Simulation summary

HSE06 hybrid DFT gives As-site Te (3-fold site) in As2Ba2Pt (space group C2/m) (1-in-12 replacement) a density of states within about 0.4 eV of the Fermi level of 0.253 states/eV per atom.

r2SCAN meta-GGA gives CaGa2Ge (space group P4/mmm) a density of states within about 0.4 eV of the Fermi level of 0.395 states/eV per atom.